Formula  Symmetry  Functional  Computed E_gap [eV]
C24H15BiF6O8S8  P-1  HSE06+D3(BJ)  0.73